Computed values

compound & space group & case & method & remark & result \\
\hline
As-for-N substitution at the (11-20) 180° domain wall of wurtzite-structure AlN & - & armchair inversion domain boundary, charge state 0, one defect per 107 Å² of wall area & HSE06 on r²SCAN+rVV10 geometries & not checked against measurements & domain-wall binding energy of the defect (positive = bound) 0.033 eV; abs(ΔE) between the two domains 0.000 eV \\
m-HfO2 & - & S_{O}, charge +3, spin 1/2, on the O site with 3 Hf at a mean 2.08 Å, about C1 symmetry, nucleus: Hf with 7 O at 2.02 to 2.24 Å and 1 S at 3.23 Å, 3.23 Å from the atom with the most spin & DD-PBE0 on HSE06 geometries & this charge is never the stable one & atomic spin population (Voronoi partitioning) 0.003 electrons \\
Ir & Fm-3m & sheared along [110] on (001), cell otherwise free to relax & DFT-PBEsol & the same calculation in r2SCAN missed its lab check; in r2SCAN an instability sets in before the peak & theoretical strength in shear τ_th (first local maximum of the Cauchy stress) 33.8 GPa \\
isolated neutral Cu–Y atom pair & - & lowest-energy state found, with respect to the isolated atoms & scalar-relativistic MP2 & not checked against measurements & interatomic potential energy U(r) at r = 0.8 Å 312.3 eV; interatomic potential energy U(r) at r = 1.8 Å 1.631 eV; interatomic potential energy U(r) at r = 2 Å -0.422 eV; interatomic potential energy U(r) at r = 2.2 Å -1.525 eV \\
HfZrO4 & Pc & interstitial O, polar orthorhombic phase, Hf and Zr in alternate (001) planes, charge +1, spin 1/2, about C1 symmetry, nucleus: O with 1 O at 1.31 Å, 1 Hf at 2.14 Å and 1 Zr at 2.21 Å, part of the defect and with the most spin & r²SCAN on HSE06 geometries & this charge is never the stable one & atomic spin population (Voronoi partitioning) 0.443 electrons \\
an extra Ir atom in organosilicate glass (SiCOH) with two methyl groups to three Si & - & charge 0, mean over cells & DFT (r2SCAN) & the glass is a bond-switching model; a saddle is unconfirmed & QTAIM charge of Ir at the transition state of migration 0.11 e; saddle-point net spin moment for migration 1 μ_B; closest-atom distance from Ir in the transition-state configuration for migration 1.66 Å; E_strain(TS) of the amorphous host, migration 3.47 eV \\
diamond cubic Si & Fd-3m & S_{Si}-C_{i}, charge +1, spin 1/2, about Cs symmetry, nucleus: Si with 1 S at 2.26 Å and 3 Si at 2.32 to 2.38 Å, 3.25 Å from the atom with the most spin, mean of 2 alike & hybrid DFT (HSE06) & the isotropic part lacks core polarization & weakest principal silicon-29 hyperfine coupling -14.9 MHz; ²⁹Si principal hyperfine coupling constant (intermediate in magnitude) -15.3 MHz; ²⁹Si A-tensor eigenvalue of greatest magnitude -31.3 MHz \\
gas-phase dissociative electron attachment e⁻ + In(SiMe3)Cl2 → InCl2 + SiMe3⁻ & - & - & ωB97M-V//ωB97X-D3(BJ) & not checked against measurements & 0 K thermochemical limit for the reaction 2.00 eV \\
bare (100)-oriented TiN surface & - & ordered monolayer of the thiol C10H5F17S (R-SH → RS* + ½ H2, R = 1H,1H,2H,2H-perfluorodecyl) & BEEF-vdW on rev-vdW-DF2 geometries & this kind of calculation missed its lab check & surface coverage that minimizes the energy per molecule (out of 2.8, 3.2 and 3.74) 2.80 molecules/nm² \\
Nb–O bond cleavage in NbO(OH)2-ONbO(OH)2 (a cluster model of Nb2O5) by H3PO4 in aqueous solution & - & pathway with the entering group first bound to the metal, at 1 M etchant with 3 more explicit waters & ωB97M-V/C-PCM//B3LYP-D4 & this method missed its lab check; in ωB97M-V/SMD it lies below a neighboring minimum, so is no barrier from that side; includes the metal's uptake of water; the metal may hold too few waters; forms with a further bridge, which can be much lower, were left out & relative free energy of the second transition structure (H transfer) at 25 °C, with the sum of the isolated reactants set to zero -6.4 kJ/mol; ΔG(TS4) vs. separated reactants (Nb–O cleavage, 25 °C) -9.5 kJ/mol \\
gaseous SiOBr & - & name: bromooxosilicon & ωB97M-V without VV10//ωB97X-D3(BJ) & - & molecular dipole moment 3.04 D \\
O at the (11-21)[1-100] symmetric tilt grain boundary in hcp Ru & - & interstitial solute, areal density 2.39 nm⁻² & LAK + Landauer transport & the same calculation in r2SCAN missed its lab check on pure metals' clean boundaries & RA_doped − RA_clean 0.168 fΩ m²; AR 0.566 fΩ m²; mean probability of electron backscattering at the interface 47.1 %; G/A (Landauer) 0.8311 ×10¹⁵ S/m² \\
a free-standing (0001) film of 7 cation layers cut from α (corundum, R-3c) Al2O3 & - & indexed on a 4.8 × 4.8 × 13.0 Å cell, 2×2 cell, bare, doped with 1 Y for Al per 78 Å² cell, dopants in the second cation layer & PBEsol on r²SCAN+rVV10 geometries & the same calculation in r2SCAN+rVV10 missed its lab check & segregation energy relative to the middle of the film (negative = favorable) -0.069 eV per Y \\
hydroxylated MgO(111), with 13.1 bridging OH per nm² & - & band of the Mg-O stretch of OH bonded to three Mg (2 modes per cell) at the reacting site after the step O-H* + MoO2Cl2 → O-MoO2Cl* + HCl, lateral cell size 0.9 nm² & rev-vdW-DF2 & not checked against measurements; the product may have lower forms; less sure, as it couples to atoms that were held & IR intensity per cell with the field normal to the surface 0.9 km/mol \\
amorphous In-Ga oxide (In:Ga = 3:1) & - & In atom (neighbours O at 2.11, 2.14, 2.14, 2.23 and 2.25 Å; nearest metal In at 2.96 Å; 3.76 Å from the defect) at an O vacancy (charge +2; the missing O was bonded to 4 In and 1 Ga; nearest metals Ga at 2.2 Å, In at 2.2 Å, In at 2.4 Å, In at 2.5 Å and In at 2.6 Å) & LAK on r²SCAN geometries & such values missed their lab check, which had only other elements; a learned potential made the glass; includes a lasting rearrangement of the glass; the sign means little, as η is near 1 & nuclear quadrupole interaction constant C_Q(¹¹⁵In) -203 MHz; EFG tensor asymmetry 0.94 \\
surface reaction CH2NH2_ads → CH2NH_ads + H_ads on CoAl(110), Al/Co termination & - & - & rev-vdW-DF2 & not checked against measurements & ΔE of reaction with adsorbates at infinite separation -0.80 eV \\
amorphous Si3N4 with 4.3 NH2 and 4.3 NH per 100 Å² of surface & - & RuO4 adsorbed on a full inhibitor layer of methanesulfonic acid (bound by MeSO3H + NH2* → CH3SO3* + NH3; 3.4 per nm²), lateral cell area: 1.16 nm² & rev-vdW-DF2//r²SCAN+rVV10 & not checked against measurements; one patch of a glass that a learned potential made; the slab has a lower form & molecular E_ads, negative for exothermic adsorption -0.43 eV \\
the gas-phase reaction [BH2(SMe)]2 → 2 BH2(SMe) & - & - & a collision-limit estimate on ωB97M-V//PBE0-D3(BJ) & not checked against measurements & log10 of an upper bound on the high-pressure rate constant in s⁻¹ at 200 °C 10.5; log10 of an upper bound on the high-pressure rate constant in s⁻¹ at 300 °C 12.0; log10 of an upper bound on the high-pressure rate constant in s⁻¹ at 400 °C 13.0 \\
sapphire (Al2O3) & - & Mo_{Al}, defects of charge +3 at 1×10²⁰ cm⁻³, no scattering by free electrons or holes, mean over crystal directions & PBEsol (partly with r²SCAN force constants) + T-matrix and Boltzmann transport & the same calculation in r2SCAN missed its lab check on dopants that give free carriers; may not be converged in the phonon mesh & LTC at 300 K with the defect modelled solely by its mass difference ΔM 29.5 W/m·K \\
SiH2 on Rh(211) & - & - & optB88-vdW//rev-vdW-DF2 & the same calculation in rev-vdW-DF2 missed its lab check; some starts fell apart, so it may be short-lived & E_f (vs. SiH4(g), H2(g)) -1.97 eV \\
t-phase ZrO2 (space group P42/nmc) with 6.25 cation% Gd and 6.25 cation% Nb & - & relaxed lattice parameters and positions (zero stress), one Zr28Gd2Nb2O64 SQS, no configurational averaging & r²SCAN+rVV10 & - & effective coordination number of O 3.2; mean bond length around O 2.146 Å \\
gaseous V(SiMe3)4 & - & - & PBE0-D3(BJ) & - & dipole moment μ 2.85 D; ε_HOMO -4.88 eV; calculated ΔE_HOMO-LUMO 2.70 eV; E_ZPE 1163.3 kJ/mol; entropy at 298 K and standard pressure 864 J/(mol K); ω of the strongest IR band (harmonic) 833 cm⁻¹ \\
glassy Ga2O3 & - & Ga atom (bonded to 4 O at 1.81 to 1.94 Å), pristine, quenched model 3 & DFT (r2SCAN) & such values missed their lab check; a learned potential made the glass & ⁷¹Ga quadrupole coupling C_Q (eQV_zz/h) 22.3 MHz; EFG tensor asymmetry 0.86 \\
wurtzite BeO & P63mc & As on O's site, charge -1, no free-carrier scattering, 1e20 defects/cm³, averaged over directions & PBEsol (partly with r²SCAN force constants) + T-matrix and Boltzmann transport & the same calculation in r2SCAN missed its lab check on dopants that give free carriers; the defect's scattering is probably a little low; the change in the bonds probably reaches beyond the atoms calculated & relative lowering of the 300 K lattice thermal conductivity 62 %; thermal resistivity increment ΔW (300 K) 4.4 m K/kW \\